First-principles data

stannite Cu2CdSnSe4 in #121, uniaxial [100] strain of -3% by DFT-LDA => energy relative to the unstrained cell 2.351 meV/atom, uniaxial stress, positive in tension -1.052 GPa
TiNbCu4Al2 in #123, +1% (001) biaxial strain by DFT (r2SCAN) (remark: doubtful) => energy relative to the unstrained cell 1.202 meV/atom
MgInSnSb in #99, uniaxial [001] strain of +1.5%, laterally clamped by PET-MAD-S 1.6 (machine-learned potential) => energy relative to the unstrained cell 0.686 meV/atom, uniaxial stress, positive in tension 0.604 GPa
Mn16SnGe in #12, uniaxial [010] strain of +3.6%, laterally clamped by DFT (r2SCAN) => energy relative to the unstrained cell 16.09 meV/atom, uniaxial stress, positive in tension 12.03 GPa
ScAgV2O7 in #5, uniaxial [100] strain of -2.4%, laterally clamped by PET-OMat-S (machine-learned potential) => energy relative to the unstrained cell 3.598 meV/atom, uniaxial stress, positive in tension -3.375 GPa
Co2WSi3 in P-4m2, +0.8% biaxial strain in the (001) plane by DFT (r2SCAN) => energy relative to the unstrained cell 2.019 meV/atom, mean in-plane stress, positive in tension 3.074 GPa
Ca2HfBiO6 in #146, uniaxial [1-100] strain of +2% by MACE-MPA-0 (machine-learned potential) => energy relative to the unstrained cell 2.853 meV/atom, uniaxial stress, positive in tension 3.189 GPa
IrCu4Ag in #156, uniaxial [11-20] strain of +3%, laterally clamped by BEEF-vdW => energy relative to the unstrained cell 7.115 meV/atom, uniaxial stress, positive in tension 5.588 GPa
Mg3BN3 in #123, uniaxial [001] strain of +0.5% by DFT (PBEsol) => energy relative to the unstrained cell 0.189 meV/atom, uniaxial stress, positive in tension 1.270 GPa
Hf3ZrC2 in #6, uniaxial [010] strain of +2% by SevenNet-l3i5 (machine-learned potential) => energy relative to the unstrained cell 3.738 meV/atom, uniaxial stress, positive in tension 3.495 GPa
CaZrSiGeO7 in #1, -1.6% (001) biaxial strain by rigid-ion Morse (force field) => energy relative to the unstrained cell 5.317 meV/atom, mean in-plane stress, positive in tension -4.146 GPa
NaAgZnSnS4 in I-4, +1% biaxial strain in the (100) plane by DFT (PBEsol) => energy relative to the unstrained cell 0.579 meV/atom, mean in-plane stress, positive in tension 0.428 GPa
IrNi7 in #225, uniaxial [001] strain of +1.5% by MACE-MPA-0 (machine-learned potential) => energy relative to the unstrained cell 1.477 meV/atom, uniaxial stress, positive in tension 2.804 GPa
Sr3Al2O6 in #139, +1.2% (100) biaxial strain by rigid-ion Morse (force field) => energy relative to the unstrained cell 1.019 meV/atom, mean in-plane stress, positive in tension 1.014 GPa
Cr8Co in #139, uniaxial [100] strain of -1.2% by MEAM (force field) => energy relative to the unstrained cell 1.227 meV/atom, uniaxial stress, positive in tension -2.817 GPa
Li2SrNb2O7 in I4/mmm, -1% biaxial strain in the (001) plane by DFT (PBEsol) => energy relative to the unstrained cell 2.591 meV/atom, mean in-plane stress, positive in tension -3.480 GPa
ScCr2AlO6 in R3, +1.6% uniaxial strain along [0001] by rigid-ion Morse (force field) => energy relative to the unstrained cell 2.229 meV/atom, uniaxial stress, positive in tension 4.526 GPa
C4H6N6O3 in #15, +2.4% (001) biaxial strain, out-of-plane dimension fixed by rVV10 => energy relative to the unstrained cell 1.836 meV/atom, mean in-plane stress, positive in tension 1.166 GPa
beta-CeZnPO, +0.75% (10-10) biaxial strain by MACE-MPA-0 (machine-learned potential) => energy relative to the unstrained cell 1.068 meV/atom, mean in-plane stress, positive in tension 1.274 GPa
Sr4NbSb3O14 in Cm, -1% biaxial strain in the (001) plane by DFT (PBEsol) => energy relative to the unstrained cell 2.632 meV/atom, mean in-plane stress, positive in tension -2.799 GPa
KAgHgS2 in #12, -1.5% (010) biaxial strain by DFT (r2SCAN) => energy relative to the unstrained cell 1.509 meV/atom, mean in-plane stress, positive in tension -0.570 GPa
HfTi4C5 in #166, uniaxial [11-20] strain of -1.5% by PET-OMat-S (machine-learned potential) => energy relative to the unstrained cell 2.953 meV/atom, uniaxial stress, positive in tension -5.908 GPa
La3Cu3Bi4 in I-43d, -1% uniaxial strain along [110] by DFT (PBEsol) => energy relative to the unstrained cell 0.966 meV/atom, uniaxial stress, positive in tension -1.229 GPa
PbCd2STe2 in #44, +1% (001) biaxial strain by DFT (PBEsol) => energy relative to the unstrained cell 0.574 meV/atom, mean in-plane stress, positive in tension 0.276 GPa
CoPtNi6Si8 in #6, -1% (001) biaxial strain by GFN1-xTB (tight binding) (remark: doubtful: it relaxed to a cell whose proportions differ from the given one's by over 8%) => energy relative to the unstrained cell 0.470 meV/atom, mean in-plane stress, positive in tension -0.924 GPa
Y6Ru4ZnCd in #123, uniaxial [001] strain of -2.25%, laterally clamped by DFT (r2SCAN) (remark: doubtful) => energy relative to the unstrained cell 3.879 meV/atom
WMoO6, free-standing 2D crystal, biaxial in-plane strain ε = +2% by SevenNet-0 (machine-learned potential) => energy relative to the unstrained cell 8.860 meV/atom, mean in-plane stress, positive in tension 3.531 N/m
Cs2U2O7 in C2/m, +2.25% biaxial strain in the (001) plane by PET-OMat-S (machine-learned potential) => energy relative to the unstrained cell 10.66 meV/atom, mean in-plane stress, positive in tension 3.525 GPa
PbSn4Se5 in #12, -1.2% (001) biaxial strain by SevenNet-l3i5 (machine-learned potential) => energy relative to the unstrained cell 1.925 meV/atom, mean in-plane stress, positive in tension -0.909 GPa
Ti4W5 in #164, -2% (10-10) biaxial strain by PET-OMAD-S (machine-learned potential) => energy relative to the unstrained cell 7.890 meV/atom, mean in-plane stress, positive in tension -4.159 GPa
SbS in #164, +1% (0001) biaxial strain, out-of-plane dimension fixed by vdW-DF3-opt2 => energy relative to the unstrained cell 1.890 meV/atom, mean in-plane stress, positive in tension 1.189 GPa
CsTcF6 in #166, +1.5% (0001) biaxial strain by DFT (PBEsol) => energy relative to the unstrained cell 0.108 meV/atom, mean in-plane stress, positive in tension 0.307 GPa